Relaxed structures from a DFT study of these cases:
- a Si dangling bond (backed by two Si and one O) with added H near the interface of Al2O3/SiO2 on Si(001)
- a Si dangling bond (backed by two Si and one O) near the interface of Al2O3/SiO2 on Si(001)

They can include metastable forms and reference structures, such as a clean host or a free molecule. Learned potentials proposed many of the starting structures, and made any amorphous part.

A periodic cell (Al42H5O119Si118, charge -1), relaxed in r2SCAN:
284
Lattice="10.8885 0 0 0 10.8885 0 -0.3053 0.1939 35.7492" pbc="T T T"
Si 7.058 7.11 0.077
Si 1.04 6.595 0.289
Si 6.595 1.159 0.447
Si 9.225 9.395 0.398
Si 3.603 3.593 0.536
Si 9.826 4.299 0.525
Si 1.991 1.845 0.606
Si 4.3 9.973 0.565
Si 5.459 8.181 1.534
Si 2.677 5.461 1.611
Si 8.128 5.537 1.563
Si 10.87 8.235 1.631
Si 5.426 2.74 1.749
Si 8.136 0.021 1.788
Si 0.144 2.755 1.766
Si 2.852 0.194 1.998
Si 4.099 6.824 2.935
Si 9.584 1.397 3.048
Si 6.826 4.163 2.995
Si 9.487 6.867 3
Si 1.365 9.597 3.022
Si 6.773 9.507 3.077
Si 1.41 4.165 3.151
Si 4.22 1.47 3.33
Si 2.768 8.238 4.306
Si 0.017 0.033 4.43
Si 8.21 2.784 4.366
Si 5.455 5.5 4.369
Si 10.805 5.493 4.365
Si 8.179 8.202 4.424
Si 2.772 2.839 4.537
Si 5.524 10.866 4.531
Si 1.149 7.077 5.53
Si 1.393 1.4 5.796
Si 6.921 1.38 5.794
Si 4.214 4.112 5.832
Si 9.545 4.11 5.797
Si 6.822 6.83 5.771
Si 4.101 9.518 5.81
Si 9.531 9.58 5.789
H 2.065 6.123 6.456
Si 5.548 2.722 7.129
Si 8.187 5.473 7.139
Si -0.01 8.248 7.134
Si 2.755 10.911 7.14
Si 8.229 0.042 7.172
Si 0.04 2.754 7.155
Si 5.48 8.174 7.159
Si 3.044 5.221 7.446
Si 4.152 1.382 8.481
Si 9.603 1.375 8.536
Si 6.843 4.112 8.509
Si 9.583 6.822 8.492
Si 1.415 9.532 8.495
Si 6.86 9.541 8.519
Si 1.405 4.048 8.6
Si 4.183 6.853 8.614
Si 8.235 2.773 9.825
Si 2.829 2.722 9.893
Si 5.492 5.445 9.912
Si 0.049 5.494 9.886
Si 2.751 8.198 9.893
Si 8.25 8.181 9.875
Si 0.073 10.861 9.866
Si 5.46 10.875 9.852
Si 6.843 1.4 11.117
Si 1.492 1.297 11.184
Si 9.582 4.107 11.22
Si 6.876 6.802 11.221
Si 4.123 4.123 11.311
Si 1.412 6.852 11.296
Si 4.121 9.511 11.274
Si 9.654 9.488 11.274
Si 0.149 2.712 12.428
Si 8.233 10.953 12.417
Si 5.54 2.719 12.559
Si 8.2 5.457 12.591
Si 5.498 8.122 12.59
Si 2.746 5.497 12.694
Si 2.758 10.853 12.65
Si 0.102 8.154 12.782
Si 9.631 1.41 13.722
Si 6.887 9.61 13.754
Si 4.147 1.387 13.893
Si 1.31 4.061 13.946
Si 6.887 4.048 13.972
Si 9.53 6.705 14.063
Si 4.183 6.807 14.104
Si 1.482 9.582 14.216
Si 8.681 3.033 15.102
Si 8.396 8.492 15.107
Si 5.434 10.789 15.135
Si 2.943 2.93 15.177
Si 10.361 4.822 15.248
Si 5.265 5.075 15.334
Si 10.582 10.8 15.252
Si 3.234 8.511 15.461
O 9.605 9.514 15.463
O 4.418 9.609 15.649
O 4.047 4.036 15.652
H 6.081 0.499 16.333
O 8.29 2.196 16.492
O 2.336 2.333 16.584
O 7.686 8.322 16.593
O 10.464 0.654 16.725
H -0.121 5.102 16.657
O 5.831 5.364 16.839
O 2.99 8.121 17.067
Si 9.203 1.322 17.517
Si 8.083 7.82 18.047
O 7.897 6.236 18.104
Si 2.572 2.365 18.166
Si 6.512 5.408 18.283
O 3.856 10.392 18.254
O 8.343 0.27 18.384
O 9.822 2.431 18.531
Si 3.289 8.885 18.455
O 4.144 2.004 18.564
O 9.579 8.075 18.621
O 2.289 3.822 18.847
O 1.625 1.276 18.892
O 6.938 4.002 18.967
O 7.084 8.64 19.167
O 1.854 9.022 19.232
Si 4.335 0.595 19.326
O 5.663 6.136 19.41
O 4.218 8.282 19.594
Al 7.607 10.352 19.708
O 5.844 0.236 19.913
Si 9.938 2.712 20.087
Al 5.75 7.702 20.076
Si 9.681 8.014 20.247
O 0.085 3.915 20.307
Si 1.703 4.033 20.346
Al 1.533 1.02 20.586
Si 7.059 3.795 20.565
O 9.178 9.535 20.641
O 3.488 0.689 20.762
O 10.542 1.33 20.846
O 8.521 3.074 20.768
Si 1.556 8.772 20.769
O 2.14 5.425 20.944
O 8.918 6.792 20.884
O 0.264 7.867 20.86
O 5.887 2.816 21.046
O 2.144 2.671 21.247
O 7.804 0.452 21.33
Al 6.251 1.187 21.432
O 1.365 10.266 21.491
O 7.149 5.043 21.626
Al 9.497 10.96 21.663
O 6.071 7.908 21.78
O 2.517 8.156 21.944
Al 3.552 1.926 22.23
Al 8.794 5.623 22.15
Al 2.837 6.387 22.17
O 4.458 5.826 22.496
O 5.15 1.161 22.801
O 9.853 4.521 22.892
Al 6.248 5.981 23.019
Al 2.346 9.919 23.05
Al 5.567 8.623 23.252
O 10.024 10.842 23.27
O 2.587 0.822 23.374
O 3.356 3.162 23.548
O 8.058 6.443 23.545
O 4.047 9.542 23.512
O 2.317 5.828 23.78
Al 4.007 4.769 23.922
O 5.877 4.556 24.05
O 6.399 9.992 24.091
O 0.498 2.473 24.245
Al 4.927 10.997 24.169
O 5.787 7.271 24.306
Al 10.105 3.745 24.378
Al 10.191 1.157 24.479
Al 2.202 2.19 24.516
O -0.156 7.535 24.452
O 1.664 9.427 24.615
Al 1.026 6.288 24.84
Al 9 7.208 24.788
O 8.954 2.352 24.888
O 8.829 8.949 25.031
Al -0.148 9.277 25.212
O -0.07 4.973 25.423
Al 7.32 9.623 25.552
O -0.107 0.168 25.734
O 4.097 4.725 25.702
Al 3.126 9.398 25.689
Al 5.937 4.263 25.784
O 4.159 10.949 25.753
O 3.744 7.776 25.922
O 5.779 2.324 25.973
Al 5.385 7.199 26.028
Al 7.633 2.136 26.208
O 2.664 2.183 26.222
O 7.693 0.241 26.316
O 7.62 3.939 26.355
O 1.474 6.571 26.529
O 8.85 6.754 26.516
O 6.227 8.673 26.635
O 6.283 5.852 26.728
Al 4.326 1.723 26.832
O -0.155 9.071 27.031
Al 0.272 5.358 27.209
Al 3.33 4.702 27.252
Al 7.981 5.39 27.32
O 2.483 9.219 27.342
Al 0.176 10.987 27.47
O 1.646 4.234 27.558
Al 2.613 7.453 27.552
O -0.066 2.079 27.7
Al 9.598 7.938 27.729
O 9.65 4.522 27.822
Al 1.655 2.422 27.877
O 8.1 1.92 27.958
O 4.183 3.323 27.999
O 3.896 6.216 27.96
O 1.766 0.586 28.073
Al 8.121 10.975 28.065
O 8.18 8.911 28.238
O 4.363 0.714 28.413
Al 9.462 2.87 28.438
Al 6.398 8.764 28.44
O 10.566 6.63 28.492
Al 3.032 10.365 28.511
O 9.779 10.854 28.707
O 4.634 9.04 28.894
O 6.671 10.723 29.007
O 8.081 5.765 29.324
O 6.028 7.134 29.417
O 2.309 7.245 29.42
Si 5.471 0.708 29.719
O 2.252 2.727 29.676
Al 9.902 5.308 29.672
Al 4.126 6.728 29.691
Al 4.031 3.271 29.776
O 9.348 3.561 30.057
O 5.36 2.216 30.228
O 0.8 4.845 30.239
O 2.829 9.889 30.216
O 4.098 5.021 30.43
Si 9.953 10.759 30.357
Si 7.106 6.475 30.456
Si 4.313 9.245 30.529
O 0.566 0.185 30.69
O 9.686 9.216 30.692
Al 1.223 6.732 30.759
O 8.927 0.928 30.921
Si 1.374 3.443 30.936
O 10.246 6.639 31.004
O 5.148 10.563 30.952
O 4.336 7.816 31.181
O 7.845 7.661 31.265
Al 9.421 2.511 31.485
Al 1.698 10.139 31.532
Si 9.394 7.919 31.577
O 0.256 2.681 31.743
O 6.585 5.593 31.713
O 2.706 3.604 31.919
O 1.185 8.44 31.932
Si 3.376 5.084 31.994
O 2.23 6.148 32.041
O 8.281 2.876 32.67
O 2.62 10.97 32.71
O 4.469 5.313 33.116
O 9.811 8.082 33.129
Si 6.053 5.572 33.291
Si 0.499 8.392 33.457
O 0.637 9.93 33.932
Si 7.739 3.131 34.123
O 6.641 4.315 34.068
Si 2.012 10.812 34.181
O 6.305 6.837 34.281
O 1.128 7.39 34.538
O 7.005 1.872 34.821
O 1.565 1.314 34.86
H 3.666 4.008 34.868
O 8.981 3.612 35.026
H 9.439 10.333 34.983
O 2.991 9.855 35.051
O 7.857 8.474 35.548
O 5.15 0.277 35.705
O 10.537 5.624 35.653

A periodic cell (Al42H5O119Si118, net moment 1 μB), relaxed in r2SCAN:
284
Lattice="10.8885 0 0 0 10.8885 0 -0.3053 0.1939 35.7492" pbc="T T T"
Si 7.099 7.087 0.083
Si 1.063 6.576 0.269
Si 6.616 1.139 0.423
Si 9.254 9.383 0.397
Si 3.611 3.561 0.523
Si 9.841 4.28 0.518
Si 2.004 1.799 0.616
Si 4.319 9.944 0.551
Si 5.486 8.158 1.524
Si 2.699 5.446 1.59
Si 8.177 5.528 1.595
Si 0.011 8.215 1.631
Si 5.452 2.729 1.722
Si 0.155 2.73 1.756
Si 8.149 10.895 1.776
Si 2.877 0.146 2.01
Si 4.115 6.814 2.921
Si 9.588 1.382 3.036
Si 6.838 4.152 2.985
Si 9.543 6.857 3.035
Si 1.383 9.556 3.049
Si 1.42 4.155 3.123
Si 6.792 9.494 3.067
Si 4.244 1.461 3.303
Si 0.028 0.028 4.42
Si 8.215 2.774 4.362
Si 0.004 5.488 4.427
Si 5.471 5.494 4.361
Si 2.775 8.171 4.354
Si 8.198 8.194 4.424
Si 2.794 2.835 4.506
Si 5.533 10.864 4.522
Si 1.386 1.428 5.763
Si 6.912 1.39 5.785
Si 9.545 4.113 5.785
Si 4.159 4.17 5.824
Si 1.416 6.831 5.754
Si 6.827 6.837 5.764
Si 4.101 9.522 5.8
Si 9.563 9.563 5.787
Si 2.739 0.052 7.11
Si 5.52 2.748 7.122
Si 8.186 5.483 7.132
Si 0.05 8.184 7.113
Si 0.036 2.762 7.152
Si 2.762 5.493 7.162
Si 5.475 8.174 7.164
Si 8.235 10.923 7.173
Si 4.136 1.391 8.472
Si 9.596 1.382 8.528
Si 1.407 4.124 8.527
Si 6.845 4.115 8.498
Si 4.129 6.811 8.537
Si 9.578 6.834 8.493
Si 6.853 9.549 8.518
Si 1.384 9.57 8.473
H 3.276 9.275 8.602
Si 8.227 2.78 9.827
Si 2.812 2.763 9.855
Si 5.465 5.437 9.878
Si 0.049 5.506 9.889
Si 2.798 8.22 9.87
Si 8.239 8.191 9.878
Si 0.054 10.883 9.881
Si 5.451 10.892 9.855
Si 6.83 1.417 11.118
Si 1.475 1.344 11.162
Si 9.566 4.13 11.214
Si 6.832 6.819 11.194
Si 4.109 4.133 11.301
Si 1.398 6.869 11.304
Si 4.117 9.541 11.292
Si 9.636 9.501 11.284
Si 8.218 0.083 12.424
Si 0.13 2.737 12.432
Si 5.527 2.736 12.562
Si 8.159 5.475 12.575
Si 5.482 8.136 12.603
Si 2.742 10.898 12.64
Si 2.735 5.513 12.697
Si 0.088 8.171 12.788
Si 9.617 1.428 13.724
Si 6.878 9.626 13.76
Si 4.135 1.408 13.897
Si 1.296 4.078 13.951
Si 6.87 4.066 13.979
Si 9.501 6.72 14.045
Si 4.168 6.819 14.114
Si 1.468 9.616 14.201
Si 8.668 3.05 15.108
Si 8.387 8.506 15.112
Si 5.422 10.807 15.138
Si 2.925 2.941 15.189
Si 10.343 4.846 15.242
Si 10.571 10.82 15.253
Si 5.252 5.091 15.352
O 9.607 9.522 15.435
Si 3.212 8.533 15.454
O 4.029 4.054 15.638
O 4.405 9.621 15.624
H 6.068 0.516 16.334
O 8.286 2.211 16.489
O 2.323 2.341 16.586
H 10.738 5.152 16.646
O 7.688 8.339 16.592
O 10.451 0.668 16.718
O 5.814 5.364 16.853
O 2.946 8.152 17.046
Si 9.193 1.334 17.526
Si 8.081 7.826 18.049
O 7.895 6.241 18.073
Si 2.567 2.368 18.174
O 3.853 10.398 18.242
Si 6.516 5.413 18.293
O 8.331 0.274 18.372
Si 3.269 8.898 18.446
O 9.816 2.441 18.531
O 4.141 2.005 18.553
O 9.579 8.076 18.616
O 2.287 3.827 18.844
O 1.618 1.278 18.89
O 6.946 4.007 18.968
O 7.081 8.647 19.154
O 1.843 9.039 19.232
Si 4.334 0.597 19.322
O 5.679 6.145 19.421
O 4.206 8.264 19.552
Al 7.606 10.355 19.709
O 5.841 0.238 19.904
Si 9.941 2.718 20.092
Al 5.741 7.721 20.069
Si 9.682 8.016 20.246
O 0.088 3.921 20.303
Si 1.706 4.038 20.349
Al 1.532 1.02 20.588
Si 7.06 3.796 20.57
O 9.179 9.54 20.631
O 3.485 0.689 20.755
O 10.541 1.332 20.841
O 8.523 3.076 20.769
Si 1.556 8.776 20.772
O 2.152 5.429 20.942
O 8.916 6.792 20.876
O 0.266 7.867 20.857
O 5.886 2.815 21.04
O 2.146 2.672 21.241
O 7.803 0.456 21.319
Al 6.248 1.185 21.43
O 1.364 10.268 21.494
O 7.152 5.044 21.63
Al 9.495 10.962 21.663
O 6.061 7.974 21.756
O 2.528 8.159 21.934
Al 8.802 5.624 22.148
Al 3.551 1.926 22.232
Al 2.851 6.391 22.169
O 4.474 5.831 22.498
O 5.147 1.157 22.796
O 9.86 4.519 22.886
Al 6.259 5.962 23.039
Al 2.347 9.923 23.055
Al 5.569 8.631 23.251
O 10.02 10.846 23.267
O 2.585 0.824 23.371
O 3.355 3.163 23.546
O 8.065 6.438 23.545
O 4.045 9.543 23.532
O 2.327 5.829 23.776
Al 4.008 4.768 23.923
O 5.879 4.543 24.056
O 6.404 9.996 24.091
O 0.5 2.469 24.243
Al 4.936 11.002 24.176
O 5.8 7.273 24.297
Al 10.11 3.742 24.374
Al 10.192 1.154 24.482
Al 2.203 2.19 24.519
O -0.149 7.53 24.453
O 1.665 9.423 24.615
Al 1.034 6.283 24.838
Al 9.008 7.204 24.79
O 8.957 2.352 24.888
O 8.837 8.944 25.031
Al -0.14 9.271 25.218
O -0.062 4.968 25.421
Al 7.328 9.62 25.548
O -0.106 0.162 25.736
O 4.099 4.721 25.702
Al 3.138 9.392 25.677
Al 5.936 4.255 25.79
O 4.163 10.95 25.756
O 3.753 7.768 25.917
O 5.782 2.315 25.968
Al 5.396 7.197 26.02
Al 7.637 2.13 26.206
O 2.668 2.182 26.225
O 7.701 0.237 26.315
O 7.619 3.932 26.361
O 1.483 6.563 26.527
O 8.86 6.748 26.518
O 6.237 8.669 26.632
O 6.289 5.85 26.723
Al 4.331 1.717 26.83
O -0.146 9.065 27.037
Al 0.279 5.352 27.207
Al 3.333 4.698 27.251
Al 7.985 5.385 27.317
O 2.496 9.215 27.334
Al 2.625 7.449 27.544
Al 0.182 10.983 27.472
O 1.651 4.228 27.566
O -0.059 2.072 27.7
Al 9.607 7.931 27.733
O 9.655 4.519 27.82
Al 1.662 2.417 27.88
O 8.104 1.914 27.957
O 4.194 3.322 27.995
O 3.903 6.209 27.961
O 1.772 0.582 28.077
Al 8.125 10.971 28.063
O 8.188 8.9 28.244
O 4.373 0.712 28.413
Al 9.467 2.864 28.429
Al 6.408 8.755 28.437
O 10.576 6.623 28.498
Al 3.043 10.361 28.5
O 9.781 10.851 28.711
O 4.646 9.032 28.891
O 6.68 10.717 29.009
O 8.086 5.754 29.331
O 6.034 7.123 29.422
O 2.316 7.242 29.415
Si 5.481 0.704 29.718
O 2.269 2.725 29.688
Al 9.903 5.297 29.669
Al 4.132 6.725 29.689
Al 4.047 3.268 29.769
O 9.358 3.549 30.052
O 5.373 2.213 30.23
O 0.806 4.836 30.24
O 2.841 9.886 30.207
O 4.103 5.016 30.438
Si 9.952 10.75 30.358
Si 7.111 6.464 30.461
Si 4.325 9.24 30.523
O 0.566 0.182 30.687
Al 1.223 6.708 30.734
O 9.689 9.206 30.698
O 8.928 0.915 30.937
Si 1.384 3.438 30.943
O 10.252 6.629 31.006
O 5.154 10.56 30.952
O 4.343 7.814 31.182
O 7.847 7.646 31.279
Al 9.433 2.5 31.476
Al 1.706 10.133 31.51
Si 9.398 7.906 31.578
O 0.264 2.673 31.747
O 6.589 5.58 31.722
O 2.699 3.614 31.944
O 1.187 8.448 31.935
Si 3.374 5.091 31.995
O 2.23 6.16 32.032
O 8.298 2.888 32.662
O 2.609 10.95 32.714
O 4.46 5.333 33.129
O 9.817 8.066 33.134
Si 6.051 5.55 33.29
Si 0.505 8.379 33.449
O 0.636 9.899 33.981
Si 7.736 3.118 34.106
O 6.607 4.273 34.065
Si 2.01 10.781 34.181
O 6.34 6.795 34.307
O 1.14 7.367 34.527
O 7.03 1.837 34.802
H 3.645 3.957 34.846
O 1.575 1.284 34.873
O 8.958 3.613 35.032
H 9.462 10.328 34.987
O 3.005 9.832 35.051
O 7.889 8.457 35.558
O 5.161 0.262 35.705
O 10.556 5.603 35.658

A periodic cell (Al42H5O119Si118, charge +1), relaxed in r2SCAN:
284
Lattice="10.8885 0 0 0 10.8885 0 -0.3053 0.1939 35.7492" pbc="T T T"
Si 7.079 7.086 0.057
Si 1.056 6.57 0.251
Si 6.609 1.145 0.41
Si 9.239 9.388 0.371
Si 3.602 3.563 0.508
Si 9.827 4.272 0.502
Si 4.307 9.947 0.538
Si 1.994 1.799 0.597
Si 5.465 8.155 1.501
Si 2.685 5.441 1.582
Si 8.158 5.526 1.569
Si -0.002 8.217 1.603
Si 0.143 2.72 1.736
Si 5.439 2.732 1.71
Si 8.142 0.009 1.763
Si 2.872 0.155 2.001
Si 4.101 6.817 2.906
Si 9.581 1.381 3.026
Si 6.826 4.157 2.97
Si 9.525 6.858 3.002
Si 6.763 9.499 3.034
Si 1.371 9.559 3.021
Si 1.411 4.133 3.102
Si 4.233 1.471 3.298
Si 8.204 2.775 4.345
Si 5.453 5.496 4.347
Si 2.762 8.185 4.333
Si 0.034 0.028 4.405
Si -0.026 5.46 4.377
Si 8.155 8.186 4.378
Si 2.783 2.835 4.511
Si 5.527 10.872 4.507
Si 1.416 6.784 5.684
Si 9.496 9.594 5.723
Si 1.382 1.418 5.776
Si 6.903 1.401 5.774
Si 9.534 4.106 5.772
Si 4.144 4.185 5.824
Si 6.808 6.837 5.75
Si 4.106 9.521 5.786
Si 10.703 7.978 6.891
Si 2.808 0.098 7.102
Si 0.037 2.773 7.15
Si 5.525 2.775 7.112
Si 8.153 5.465 7.114
Si 8.223 0.053 7.173
Si 2.75 5.517 7.168
Si 5.482 8.192 7.155
H 0.807 8.806 7.81
Si 4.169 1.435 8.489
Si 9.587 1.406 8.519
Si 1.404 4.138 8.525
Si 6.823 4.133 8.509
Si 9.516 6.795 8.517
Si 4.109 6.867 8.53
Si 6.849 9.57 8.515
Si 1.638 9.798 8.725
Si 8.222 2.801 9.832
Si 0.031 0.06 9.928
Si 2.818 2.795 9.862
Si 0.055 5.517 9.893
Si 5.45 5.483 9.879
Si 8.228 8.219 9.884
Si 5.469 10.921 9.866
Si 2.816 8.211 9.964
Si 6.837 1.446 11.138
Si 1.488 1.396 11.191
Si 9.563 4.15 11.221
Si 6.832 6.843 11.207
Si 4.111 4.166 11.31
Si 1.397 6.892 11.311
Si 9.633 9.517 11.297
Si 4.152 9.572 11.317
Si 8.222 0.109 12.438
Si 0.132 2.778 12.456
Si 5.531 2.771 12.577
Si 8.159 5.494 12.584
Si 5.506 8.163 12.632
Si 2.756 10.932 12.644
Si 2.734 5.54 12.709
Si 0.094 8.195 12.795
Si 9.622 1.457 13.733
Si 6.894 9.656 13.786
Si 4.143 1.438 13.911
Si 1.297 4.113 13.975
Si 6.872 4.098 14.002
Si 9.508 6.738 14.046
Si 4.17 6.846 14.124
Si 1.474 9.653 14.189
Si 8.669 3.071 15.127
Si 8.408 8.526 15.119
Si 2.922 2.961 15.203
Si 5.425 10.832 15.158
Si 10.342 4.873 15.264
Si 10.583 10.849 15.259
Si 5.251 5.121 15.383
Si 3.199 8.565 15.443
O 9.642 9.532 15.412
O 4.024 4.082 15.627
O 4.403 9.639 15.611
H 6.06 0.54 16.358
O 8.288 2.22 16.492
O 2.322 2.354 16.588
O 7.719 8.348 16.588
O 10.453 0.688 16.719
H 10.735 5.196 16.663
O 5.787 5.384 16.887
O 2.883 8.193 17.014
Si 9.194 1.345 17.541
O 7.901 6.24 18.046
Si 8.095 7.826 18.052
Si 2.567 2.371 18.183
O 3.844 10.4 18.234
Si 6.524 5.424 18.32
O 8.333 0.275 18.368
Si 3.235 8.909 18.427
O 4.141 2.003 18.545
O 9.818 2.455 18.534
O 9.59 8.065 18.623
O 2.292 3.832 18.845
O 1.615 1.279 18.888
O 6.949 4.01 18.977
O 7.085 8.657 19.124
O 1.826 9.055 19.235
Si 4.332 0.595 19.32
O 5.726 6.16 19.467
O 4.184 8.213 19.473
Al 7.607 10.353 19.712
O 5.84 0.235 19.893
Al 5.728 7.765 20.048
Si 9.95 2.726 20.1
O 0.099 3.928 20.304
Si 9.688 8.013 20.257
Si 1.718 4.04 20.356
Al 1.532 1.016 20.59
Si 7.064 3.79 20.581
O 9.182 9.539 20.627
O 3.483 0.683 20.749
O 10.546 1.333 20.837
O 8.531 3.081 20.771
Si 1.558 8.776 20.778
O 2.18 5.427 20.946
O 8.915 6.79 20.882
O 0.271 7.861 20.868
O 5.891 2.805 21.041
O 2.152 2.668 21.238
O 7.807 0.462 21.306
Al 6.244 1.171 21.431
O 1.363 10.265 21.5
O 7.159 5.031 21.65
O 6.032 8.159 21.692
Al 9.495 10.965 21.662
O 2.552 8.163 21.922
Al 3.549 1.92 22.239
Al 8.817 5.613 22.15
Al 2.882 6.395 22.17
O 4.506 5.837 22.515
O 5.14 1.143 22.795
O 9.877 4.505 22.88
Al 6.286 5.903 23.089
Al 2.347 9.923 23.065
Al 5.573 8.65 23.245
O 10.01 10.849 23.266
O 2.582 0.82 23.372
O 3.351 3.156 23.548
O 8.078 6.407 23.558
O 4.037 9.537 23.586
O 2.342 5.826 23.771
Al 4.003 4.759 23.932
O 5.875 4.502 24.079
O 6.409 10.006 24.099
O 0.499 2.455 24.248
Al 4.945 11.01 24.197
O 5.831 7.276 24.271
Al 10.116 3.731 24.373
Al 10.187 1.144 24.492
Al 2.201 2.182 24.526
O -0.141 7.514 24.456
O 1.662 9.41 24.615
Al 1.043 6.268 24.836
Al 9.019 7.189 24.798
O 8.956 2.35 24.896
O 8.846 8.929 25.029
Al -0.132 9.255 25.226
O -0.055 4.955 25.419
Al 7.34 9.614 25.544
O -0.109 0.146 25.74
O 4.091 4.703 25.708
Al 3.157 9.373 25.653
Al 5.922 4.23 25.817
O 4.164 10.947 25.771
O 3.768 7.744 25.905
O 5.78 2.291 25.969
Al 5.416 7.195 26
Al 7.636 2.115 26.212
O 2.665 2.172 26.231
O 7.713 0.225 26.317
O 7.605 3.913 26.386
O 1.494 6.542 26.527
O 8.867 6.734 26.524
O 6.247 8.663 26.625
O 6.291 5.845 26.712
Al 4.328 1.699 26.834
O -0.141 9.05 27.045
Al 0.283 5.338 27.207
Al 3.325 4.683 27.256
Al 7.984 5.374 27.318
O 2.511 9.198 27.314
Al 2.64 7.435 27.532
Al 0.18 10.966 27.476
O 1.647 4.21 27.578
O -0.061 2.054 27.704
Al 9.612 7.916 27.741
O 9.656 4.507 27.82
Al 1.659 2.398 27.885
O 8.099 1.899 27.965
O 4.2 3.31 27.995
O 3.905 6.189 27.966
O 1.772 0.562 28.08
Al 8.124 10.958 28.066
O 8.19 8.88 28.251
O 4.372 0.7 28.42
Al 9.464 2.851 28.423
Al 6.41 8.741 28.432
O 10.584 6.607 28.507
Al 3.049 10.342 28.486
O 9.777 10.834 28.716
O 4.649 9.016 28.885
O 6.678 10.7 29.011
O 8.085 5.74 29.332
O 6.034 7.109 29.421
O 2.318 7.232 29.407
Si 5.481 0.689 29.721
O 2.274 2.708 29.7
Al 9.898 5.277 29.664
Al 4.131 6.708 29.688
Al 4.053 3.251 29.765
O 9.354 3.532 30.048
O 5.375 2.197 30.237
O 0.802 4.815 30.239
O 2.845 9.871 30.197
O 4.094 4.997 30.444
Si 9.945 10.736 30.361
Si 7.11 6.452 30.457
Si 4.327 9.223 30.516
O 0.559 0.177 30.682
Al 1.216 6.673 30.702
O 9.688 9.192 30.71
Si 1.379 3.418 30.949
O 8.92 0.894 30.951
O 10.252 6.612 31.008
O 5.152 10.542 30.954
O 4.344 7.799 31.18
O 7.847 7.622 31.291
Al 9.425 2.485 31.468
Al 1.706 10.126 31.486
Si 9.399 7.887 31.579
O 6.576 5.566 31.717
O 0.254 2.658 31.752
O 1.187 8.459 31.944
O 2.675 3.611 31.969
Si 3.357 5.084 31.992
O 2.222 6.162 32.02
O 8.285 2.892 32.649
O 2.58 10.944 32.713
O 4.444 5.322 33.132
O 9.817 8.044 33.141
Si 6.034 5.545 33.275
Si 0.504 8.372 33.443
O 0.616 9.879 34.023
Si 7.724 3.121 34.089
O 6.605 4.284 34.075
Si 1.983 10.772 34.173
O 6.318 6.797 34.294
O 1.146 7.354 34.522
O 7.016 1.842 34.792
H 3.643 3.969 34.836
O 1.556 1.279 34.869
O 8.95 3.595 35.028
O 2.992 9.838 35.05
H 9.434 10.338 34.962
O 7.867 8.46 35.556
O 5.159 0.26 35.709
O 10.545 5.597 35.66
